Calculated properties

* Pd(AsF6)2 [P-1, #2]: r2SCAN+rVV10 maximum phonon frequency 783 cm^-1, frequency of the uppermost LO branch as q → 0 783 cm^-1, centroid of the phonon DOS 343 cm^-1, Debye temperature from the mean phonon frequency 658 K, width of the widest forbidden frequency range between phonon bands 84 cm^-1, zero-point vibrational energy 63.8 meV atom⁻¹
* Zr3Pd4Bi4 [I-42m, #121]: HSE06 + spin-orbit coupling undoped electrical conductivity over relaxation time along the a axis at 300 K 7.3e-05 ×10¹⁸ per Ω m s, undoped electrical conductivity over relaxation time along the a axis at 600 K 0.037 ×10¹⁸ per Ω m s, undoped electrical conductivity over relaxation time along the a axis at 900 K 0.37 ×10¹⁸ per Ω m s, intrinsic σ/τ along c at 300 K 1.7e-05 ×10¹⁸ per Ω m s, intrinsic σ/τ along c at 600 K 0.014 ×10¹⁸ per Ω m s, intrinsic σ/τ along c at 900 K 0.22 ×10¹⁸ per Ω m s
* LaC6N9 [Cmcm, #63]: r²SCAN dω_max/dP 5.2 cm-1/GPa, −d ln ω_max/d ln V 0.05, lowest mode Grüneisen parameter γi, excluding modes below 50 cm-1 -1.2, bulk modulus B 21 GPa
* BaAgAsSe3 [C2/m, #12]: r2SCAN and r2SCAN+rVV10 (remark: has imaginary modes) clamped-ion dielectric permittivity ε(∞) 7.67, index of refraction (n) 2.77, optical birefringence 0.263, reflectance R (hν < Eg) 0.220, electronic polarizability αe 27.6 Å³ per formula unit, maximum polar-mode LO frequency ωLO 286 cm^-1
* BiGeTe3 [P-31m, #162]: r2SCAN + spin-orbit coupling (remark: The undoped crystal's own electrons and holes change the coefficient by 10 μV/K or more up to 10¹⁸ per cm³ at 300 K, up to 10¹⁹ at 600 K and up to 10²⁰ at 900 K, and the second set's often at heavier doping and lower temperature too. Those values, of which some even have their sign reversed, hang on the gap, and on giving electrons and holes the same relaxation time. r2SCAN usually makes a gap too narrow. HSE06 gives these bands a gap of 0.08 eV) undoped electrical conductivity over relaxation time along the a axis at 300 K 0.21 ×10¹⁸ per Ω m s, undoped electrical conductivity over relaxation time along the a axis at 600 K 1.1 ×10¹⁸ per Ω m s, undoped electrical conductivity over relaxation time along the a axis at 900 K 2.7 ×10¹⁸ per Ω m s, intrinsic σ/τ along c at 300 K 0.11 ×10¹⁸ per Ω m s, intrinsic σ/τ along c at 600 K 0.46 ×10¹⁸ per Ω m s, intrinsic σ/τ along c at 900 K 1.4 ×10¹⁸ per Ω m s
* Nb4Ni2N [Fd-3m, #227]: r²SCAN plasma energy ħω_p 2.0 eV, vF,rms 0.20 ×10⁶ m/s, sum of the spin-up and spin-down DOS at the Fermi energy 0.54 per eV per atom, total e–ph coupling constant 0.34, transport e-ph coupling strength (λtr) 0.35, phonon energy at 50% of the integrated transport EPC strength λtr 20 meV
* ZnMnCr4Se8 [F-43m]: r²SCAN square root of the per-axis mean-square displacement (MSD) of Zn at 0 K 0.047 Å, square root of the per-axis mean-square displacement (MSD) of Mn at 0 K 0.047 Å, square root of the per-axis mean-square displacement (MSD) of Cr at 0 K 0.042 Å, square root of the per-axis mean-square displacement (MSD) of Se at 0 K 0.040 Å
* BaAg2SiS4 [I222, #23]: r²SCAN Froehlich coupling parameter of the electron polaron 1.16, polaron binding energy for electrons 29 meV, m*_pol (electron) 0.35 m_e, dimensionless Fröhlich hole–phonon coupling constant 1.49, h⁺ polaron binding energy 37 meV, hole polaron effective mass 0.62 m_e
* α-PbO [P4/nmm]: r2SCAN and r2SCAN+rVV10 total (electronic + ionic) dielectric constant 15.8 [measured: static permittivity 25.9 (tetragonal, 298 K)]
* AgCu2PSe4 [I-42m, #121], holes: r2SCAN + spin-orbit coupling (remark: The undoped crystal's own electrons and holes change the coefficient by 10 μV/K or more up to 10¹⁸ per cm³ at 600 K and up to 10¹⁹ at 900 K, and the second set's often at heavier doping and lower temperature too. Those values, of which some even have their sign reversed, hang on the gap, and on giving electrons and holes the same relaxation time. r2SCAN usually makes a gap too narrow. HSE06 gives these bands a gap of 1.22 eV) thermoelectric power (TEP) at 300 K with doping of 1e+18 per cubic centimetre 473 μV K⁻¹, thermoelectric power (TEP) at 300 K with doping of 1e+19 per cubic centimetre 291 μV K⁻¹, thermoelectric power (TEP) at 300 K with doping of 1e+20 per cubic centimetre 164 μV K⁻¹, thermoelectric power (TEP) at 300 K with doping of 1e+21 per cubic centimetre 84 μV K⁻¹
* TlSbO2 [C2/c, #15]: r2SCAN+rVV10 average vibrational frequency of the thallium atoms 61 cm^-1, average vibrational frequency of the antimony atoms 162 cm^-1, average vibrational frequency of the oxygen atoms 386 cm^-1
* LaInPO [R-3m, #166], T = 600 K: r²SCAN a-axis lattice thermal conductivity of a single 100 nm grain 3.1 W/mK, single-grain lattice thermal conductivity κl (b axis, 100 nm grain) 3.1 W/mK, intragrain lattice thermal conductivity along c for a grain size of 100 nm 1.7 W/mK
* AuGeSiP3 [Cm, #8], T = 300 K: r²SCAN (remark: metallic, and in good metals electrons carry most of the heat; the lattice part leaves out scattering by electrons, so may be too high) κph ∥ a 6.0 W/mK, lattice thermal conductivity along the b axis 10 W/mK, c-axis lattice thermal conductivity 5.8 W/mK
* BaLaAuTe2Se [Cmcm, #63]: HSE06 + spin-orbit coupling intrinsic S at T = 600 K (DOS scattering model) 176 μV K⁻¹, intrinsic S at T = 900 K (DOS scattering model) 64 μV K⁻¹
* Tb2SiO4Se [Pbcm]: r²SCAN u_rms(O) along a at 298 K 0.073 Å, √⟨u_b²⟩ of O at 298 K 0.075 Å, r.m.s. amplitude of thermal vibration of O along the c-axis at T = 298 K 0.076 Å, u_rms(Se) along a at 298 K 0.084 Å, √⟨u_b²⟩ of Se at 298 K 0.093 Å, r.m.s. amplitude of thermal vibration of Se along the c-axis at T = 298 K 0.082 Å
* MnPt3O8 [R-3m], at 300 K: r2SCAN+rVV10 a-axis lattice thermal conductivity of a single 100 nm grain 46 W/mK, single-grain lattice thermal conductivity κl (b axis, 100 nm grain) 46 W/mK, intragrain lattice thermal conductivity along c for a grain size of 100 nm 2.2 W/mK
* Hf2Ru3Sb2 [R3m, #160]: r2SCAN + spin-orbit coupling (remark: The undoped crystal's own electrons and holes change the coefficient by 10 μV/K or more up to 10¹⁸ per cm³ at 600 K and up to 10¹⁹ at 900 K, and the second set's often at heavier doping and lower temperature too. Those values hang on the gap, and on giving electrons and holes the same relaxation time. HSE06 gives these bands a gap of 1.05 eV) a-axis Seebeck coefficient αa (undoped, T = 600 K) 486 μV K⁻¹, a-axis Seebeck coefficient αa (undoped, T = 900 K) 354 μV K⁻¹, undoped c-axis Seebeck coefficient at 600 K 414 μV K⁻¹, undoped c-axis Seebeck coefficient at 900 K 290 μV K⁻¹
* Ca3Lu4O9 [R3, #146], T = 300 K: r²SCAN κph ∥ a 3.2 W/mK, lattice thermal conductivity along the b axis 3.2 W/mK, c-axis lattice thermal conductivity 3.9 W/mK
* YO(NO3) [Pcca]: r2SCAN+rVV10 square root of the per-axis mean-square displacement (MSD) of Y at 0 K 0.035 Å, square root of the per-axis mean-square displacement (MSD) of N at 0 K 0.052 Å, square root of the per-axis mean-square displacement (MSD) of O at 0 K 0.063 Å
* BiCuS2 [Pnma, #62]: r2SCAN+rVV10 average vibrational frequency of the bismuth atoms 77 cm^-1, average vibrational frequency of the copper atoms 116 cm^-1, average vibrational frequency of the sulfur atoms 238 cm^-1
* LaZn2PN4 [I-42m, #121], electrons: HSE06 + spin-orbit coupling thermoelectric power (TEP) at 900 K with doping of 1e+18 per cubic centimetre -506 μV K⁻¹, thermoelectric power (TEP) at 900 K with doping of 1e+19 per cubic centimetre -311 μV K⁻¹, thermoelectric power (TEP) at 900 K with doping of 1e+20 per cubic centimetre -146 μV K⁻¹
* ScNbCo2Bi2 [Pmn21], at 600 K: r²SCAN κph ∥ a 5.3 W/mK, lattice thermal conductivity along the b axis 4.6 W/mK, c-axis lattice thermal conductivity 5.7 W/mK
* AgNi2TeO6 [P1], at 600 K: r2SCAN+U median free path of the heat carriers 19 nm, κ-weighted median phonon speed 2.9 km s⁻¹, median relaxation time τ of the heat carriers 5.3 ps
* Ba2Ti6O11N2 [Cm, #8]: r²SCAN (remark: signs depend on the cell's orientation) d31 2.1 pC/N, d32 0.1 pC/N, d33 1.0 pC/N, d35 -0.3 pC/N